Computed values

Q: What does DFT (r2SCAN) give for Ti on the Hf site next to interstitial N in baddeleyite-type hafnia (charge -1, on the O site with 3 Hf at 2.04 to 2.14 Å)?
A: The Bader charge of O (one atom 3.7 Å from the defect's centre) is -1.29 e and the Bader charge of Hf (one atom 4.7 Å from the defect's centre) is 2.64 e.